First-principles data

CaRuO4 (I41/a), +1% biaxial strain in the (001) plane by PBEsol -> lowest optical phonon at the zone centre (negative if imaginary) 56.60 cm⁻¹
HgHfCl6 (R-3), +4.5% uniaxial strain along [0001] by r2SCAN+D3(BJ)-ATM -> lowest optical phonon at the zone centre (negative if imaginary) 45.58 cm⁻¹, mean electronic relative permittivity 4.128, long-wavelength refractive index (mean over directions) 2.032, birefringence (extraordinary less ordinary index) 0.083
lithium zinc nitride (F-43m) by PET-OMat-S+D3(BJ) (machine-learned potential) -> lowest optical phonon at the zone centre (negative if imaginary) 352.3 cm⁻¹, mean lattice thermal conductivity at 300 K 17.52 W/(m K), mean lattice thermal conductivity at 300 K with a single isotope of each element 21.28 W/(m K)
ScAl2N3 (I-4m2), at 10 GPa by r²SCAN -> lowest optical phonon at the zone centre (negative if imaginary) 210.3 cm⁻¹, mean lattice thermal conductivity at 300 K 103.7 W/(m K), lattice thermal conductivity across the c axis at 300 K 132.0 W/(m K), mean lattice thermal conductivity at 300 K with a single isotope of each element 103.8 W/(m K)